Task: estimate the DFT-r2SCAN result for the (100) surface of Y2Ni2In (P4/mbm) (no spin).
Answer: surface energy 1.4 J/m2

Q: What does DFT-r2SCAN give for the cubic Pb$_2$La$_2$O$_7$(331) surface (Fd$\bar{3}$m, No. 227) (remark: may be polar)?
A: The surface energy is 1.2 J/m2.

Task: estimate the r²SCAN+rVV10 result for the (210) surface of LiCaSb (Pnma).
Answer: surface energy 0.8 J/m2

Task: estimate the r²SCAN+rVV10 result for the orthorhombic Ba$_2$CdSe$_3$(101) surface (Pnma, No. 62).
Answer: surface energy 0.6 J/m2

Q: What does DFT-r2SCAN give for the (11-20) surface of Mn3TeO6 (R-3)?
A: The surface energy is 0.8 J/m2.

Task: estimate the r²SCAN+rVV10 result for the monoclinic Pb$_4$Sn$_{11}$VTe$_{16}$(010) surface (Cm, No. 8).
Answer: surface energy 0.5 J/m2

Task: estimate the DFT-r2SCAN result for the cubic Y$_3$Sc$_2$Ga$_3$O$_{12}$(110) surface (Ia$\bar{3}$d, No. 230).
Answer: surface energy 1.9 J/m2

Task: estimate the DFT-r2SCAN result for the scheelite-type KRuO$_4$(114) surface.
Answer: surface energy 0.2 J/m2